Simulation summary

1. hexagonal WZr₂Hf₂C₅ (P6₃/mmc, no. 194): PBEsol formation enthalpy -0.79 eV per atom
2. orthorhombic nickel(II) sulfide (NiS) (Cmcm, no. 63): r2SCAN formation enthalpy -0.36 eV per atom [observed: NiS (phase not stated): formation enthalpy -20.4 kcal/mol, or -0.442 eV/atom (291 K, precipitated solid)]
3. Ta3Se4 (P63/m): r2SCAN formation enthalpy -0.84 eV per atom
4. monoclinic Pd₂Se₃ (P2₁/m, no. 11), spin-restricted: r2SCAN+rVV10 formation enthalpy -0.31 eV per atom
5. rhombohedral SnSeS (R3m, no. 160): vdW-DF-cx formation enthalpy -0.37 eV per atom
6. hexagonal TiAcGe₃ (P6₃/mmc, no. 194): r2SCAN formation enthalpy -0.73 eV per atom
7. triclinic PbBi₃Ge₅O₁₈As (P1, no. 1): HSE06 formation enthalpy -1.48 eV per atom
8. MgP2 (Pna21): r2SCAN formation enthalpy -0.48 eV per atom